According to WC, YScCdAg in P4mm has a near-Fermi-level density of states (DOS, window half-width ≈ 0.2 eV) of 0.993 states/eV per atom and a Fermi velocity averaged over the Fermi surface of 2.900 10⁵ m/s. According to optB86b-vdW, ScHf3N2S2 in P3m1 has a near-Fermi-level density of states (DOS, window half-width ≈ 0.2 eV) of 0.369 states/eV per atom. According to r2SCAN+rVV10, TaPtS3Se in P3m1 has a near-Fermi-level density of states (DOS, window half-width ≈ 0.2 eV) of 0.339 states/eV per atom. According to SCAN+rVV10, Hf3SiC in Cmcm has a near-Fermi-level density of states (DOS, window half-width ≈ 0.2 eV) of 0.486 states/eV per atom. According to vdW-DF2, Ti6Al2N in P-3m1 has a near-Fermi-level density of states (DOS, window half-width ≈ 0.2 eV) of 1.122 states/eV per atom. At the PBEsol level, Nb2Co in I4/mcm (+3% biaxial strain in the (110) plane, other dimensions held) shows a near-Fermi-level density of states (DOS, window half-width ≈ 0.2 eV) of 0.984 states/eV per atom, an energy difference ΔE with respect to the unstrained lattice of 36.94 meV/atom and a mean in-plane stress σ∥ (positive = tensile) of 12.16 GPa. According to r2SCAN+SOC, Pd5Pt in P4/mmm (using the Pd5Ni cell parameters) has a near-Fermi-level density of states (DOS, window half-width ≈ 0.2 eV) of 1.792 states/eV per atom. At the PBEsol level, SbB4P3As2 in R3m (at 6 GPa) shows a near-Fermi-level density of states (DOS, window half-width ≈ 0.2 eV) of 0.134 states/eV per atom. According to r²SCAN, V2Os in P-3m1 (using the Nb2Os cell parameters) has a near-Fermi-level density of states (DOS, window half-width ≈ 0.2 eV) of 0.642 states/eV per atom. According to WC, CoPdNi4 in Cmmm (+2.25% biaxial strain in the (001) plane) has a near-Fermi-level density of states (DOS, window half-width ≈ 0.2 eV) of 1.448 states/eV per atom, a spin polarization ratio near the Fermi energy of -78.88 % and a maximum spin magnetic moment on a single atom of 1.887 μ_B. According to PBEsol, CaTiPt2In in I-4m2 has a near-Fermi-level density of states (DOS, window half-width ≈ 0.2 eV) of 0.926 states/eV per atom. At the rSCAN level, ZrTiPd in P4/nmm shows a near-Fermi-level density of states (DOS, window half-width ≈ 0.2 eV) of 0.809 states/eV per atom. According to HSE06, ScGe2 in Cmcm has a near-Fermi-level density of states (DOS, window half-width ≈ 0.2 eV) of 0.332 states/eV per atom. According to WC, BaLaAuGa in F-43m has a near-Fermi-level density of states (DOS, window half-width ≈ 0.2 eV) of 0.754 states/eV per atom and a Fermi velocity averaged over the Fermi surface of 4.694 10⁵ m/s. At the MS2 level, Sr2RhAg in P4/mmm (remark: doubtful) shows a near-Fermi-level density of states (DOS, window half-width ≈ 0.2 eV) of 0.292 states/eV per atom. At the r2SCAN+SOC level, Ti2NbSn in Cmcm shows a near-Fermi-level density of states (DOS, window half-width ≈ 0.2 eV) of 0.847 states/eV per atom. At the r²SCAN level, CaTiPd2 in P4/mmm (on the lattice of CaTiNi2) shows a near-Fermi-level density of states (DOS, window half-width ≈ 0.2 eV) of 0.766 states/eV per atom, a Drude plasma energy ħω_p averaged over directions of 4.610 eV, an intraband plasma frequency ωp (E ∥ ab) of 5.026 eV, an intraband plasma energy for polarisation parallel to the c axis of 3.639 eV, an orientationally averaged ρλ figure of merit of 10.75 10⁻¹⁶ Ω m² and a resistivity–mean free path product in the basal plane of 9.851 10⁻¹⁶ Ω m². At the HSE06 level, SnGe in P-6m2 (-3% uniaxial strain parallel to [0001]) shows a near-Fermi-level density of states (DOS, window half-width ≈ 0.2 eV) of 0.024 states/eV per atom. At the r²SCAN level, Ta2AlCo5 in C222 (+2.4% uniaxial strain along [100]) shows a near-Fermi-level density of states (DOS, window half-width ≈ 0.2 eV) of 0.545 states/eV per atom, a spin polarization ratio near the Fermi energy of -33.94 %, a maximum spin magnetic moment on a single atom of 1.606 μ_B, an energy difference ΔE with respect to the unstrained lattice of 5.001 meV/atom and a tension-positive uniaxial stress of 5.555 GPa. According to HSE06, B2 CoGa has a near-Fermi-level density of states (DOS, window half-width ≈ 0.2 eV) of 0.270 states/eV per atom and a Fermi velocity averaged over the Fermi surface of 3.712 10⁵ m/s. At the PBEsol level, V3In in Pm-3n (at 6 GPa) shows a near-Fermi-level density of states (DOS, window half-width ≈ 0.2 eV) of 1.887 states/eV per atom. According to vdW-DF-C09, AuPdSn in P4/nmm (using the AuInSn cell parameters) (remark: doubtful: a control may not isolate what it is meant to, or may not be quite as described) has a near-Fermi-level density of states (DOS, window half-width ≈ 0.2 eV) of 0.610 states/eV per atom. According to PBEsol+SOC, Ti2MoCr in Fm-3m (remark: not the ground state) has a near-Fermi-level density of states (DOS, window half-width ≈ 0.2 eV) of 1.595 states/eV per atom, a maximum spin magnetic moment on a single atom of 2.112 μ_B and a maximum absolute local orbital moment of 0.015 μ_B. According to r²SCAN, TaNbCo6 in P4/mmm has a near-Fermi-level density of states (DOS, window half-width ≈ 0.2 eV) of 0.706 states/eV per atom.